Computed values

We ran DFT (r2SCAN) on orthorhombic Ga<sub>3</sub>Si<sub>5</sub>P<sub>2</sub> (Pmma) (spin polarisation off) and found that its volume is 20.6 Å³/atom.